Computed values

We ran band alignment (HSE06, as a correction to r2SCAN+rVV10) on the (010) ZrVO4 surface in P2/c (remark: about 0.5 eV more on a face of like energy) and found that its minimum band offset relative to CdTe (HSE06) is -0.90 eV and its HSE06 CBO vs. CdTe at the lowest-energy facet is -0.90 eV.

We ran r2SCAN+rVV10 on Ag8Hg3Ge4OsTe8S8 in C2 and found that its formation energy per atom is -0.10 eV/atom.